Simulation summary

r2SCAN+rVV10 gives β-mercury sulfide in F-43m, no. 216 a relative energy of the rock-salt form of 100 meV per atom.
DFT-r2SCAN gives CaMg3Nb5 in P4/nmm, no. 129 a volume of 21.5 Å³/atom.
r2SCAN+U predicts that BaCo2RuO5 in P1, no. 1 has a density of 6.19 g/cm³, an energy above competing phases of 51 meV/atom and a states at Fermi level of 0.20 per eV per atom.
r2SCAN+U+rVV10 predicts that Ni2SnRuO6 in P-1, no. 2 has an energy of formation of -1.39 eV/atom.
DFT-r2SCAN gives BaGd2PdO5 in P4/mbm, no. 127 a largest atomic moment of 6.84 μB, a magnetisation of 0.00 T and a lead of parallel spins over the best other order of -3 meV per magnetic atom.
r2SCAN+rVV10 predicts that WNi3P5 in Imm2 has an energy of formation of -0.21 eV/atom.
DFT-r2SCAN predicts that LiHoCdP2 in I-4m2, no. 119 has a density of 6.16 g/cm³, an energy above competing phases of 341 meV/atom and a states at Fermi level of 0.17 per eV per atom.
r2SCAN+rVV10 gives Y2NiBi4 in P4/nmm a density of 9.61 g/cm³, a cohesive energy of 3.96 eV/atom and a states at Fermi level of 0.551 per eV per atom.
DFT-r2SCAN predicts that Ca2MgMn2O2N2 in I4/mmm has a net moment of 0.00 μB/atom.
G₀W₀@r2SCAN gives CdGaAlS4 in I-4, no. 82 (gap: G0W0, wavelength: 589, thickness: 500) a theoretical band gap by G0W0 to which the spectrum is moved of 4.06 eV.
DFT-r2SCAN predicts that Y4InN5 in P2/m has a volume of 14.8 Å³/atom.
DFT-r2SCAN predicts that Sr3Y2Fe2Nb2As2N6S in I4/mmm, no. 139 has a volume of 17.1 Å³/atom.
DFT-r2SCAN predicts that Li2AgSiO4 in C2/c, no. 15 has a net moment of 0.00 μB/atom.
r2SCAN+U+rVV10 predicts that CuFe(CO3)2 in C2/m, no. 12 has a density of 3.51 g/cm³ and an energy above competing phases of 115 meV/atom.
r2SCAN+U gives Y2NiSiO6 in I-42d, no. 122 (remark: the magnetic order is undecided) a net moment of 0.00 μB/atom.
DFT-r2SCAN predicts that lanthanum monofluoride (LaF) in F-43m, no. 216 has a net moment of 0.00 μB/atom.
DFT-r2SCAN predicts that LiTi3CN3 in Pm-3m, no. 221 has a density of 4.57 g/cm³, an energy above competing phases of 137 meV/atom, a cohesive energy of 6.08 eV/atom and a states at Fermi level of 0.16 per eV per atom.
DFT-r2SCAN gives the (113) surface plane of Zr2IrPd5 in P4/mmm, no. 123 a work function of 4.49 eV.
r2SCAN+U gives La4Cr4O11 in Pm, no. 6 a bulk modulus of 155 GPa.
r2SCAN+U+rVV10 gives TiCF7 in P2, no. 3 a density of 2.65 g/cm³ and an energy above competing phases of 32 meV/atom.
rev-vdW-DF2 predicts that Ta2S5 in C2/m has an energy of formation of -0.94 eV/atom.
r2SCAN+rVV10 predicts that BiSi2Se6 in C2 has a theoretical least direct gap of 1.48 eV.
r2SCAN+rVV10 predicts that Zn3InBi3 in P-1 has an energy of formation of 0.02 eV/atom.
DFT-r2SCAN gives Ga2TaO3 in Cmcm, no. 63 a volume of 16.2 Å³/atom.
DFT-r2SCAN predicts that GeRuO3 in Cmc21, no. 36 has a net moment of 0.00 μB/atom.
r2SCAN+rVV10 predicts that Mo2CoAs3 in C2/m, no. 12 (remark: the magnetic order is undecided) has a largest atomic moment of 1.01 μB, a magnetisation of 0.13 T, a size of the spin polarisation at Fermi level of 5 % and a lead of parallel spins over the best other order of 3 meV per magnetic atom.
DFT-r2SCAN predicts that La3CuO4N in C2/m, no. 12 has a volume of 14.9 Å³/atom.
r2SCANh predicts that ZrRuO4 in I41md has a net moment of 0.00 μB/atom.
r2SCAN+rVV10 predicts that hafnium oxynitrate (HfO(NO3)2) in Immm, no. 71 has an energy of formation of -1.19 eV/atom.
DFT-r2SCAN gives Mn2Ni3Ga in Cmmm, no. 65 a bulk modulus of 160 GPa.
r2SCAN+rVV10 gives Bi2FeMoO7 in P41, no. 76 an energy of formation of -1.69 eV/atom.
DFT-r2SCAN gives La2CuIn3 in P6/mmm an energy of formation of -0.55 eV/atom.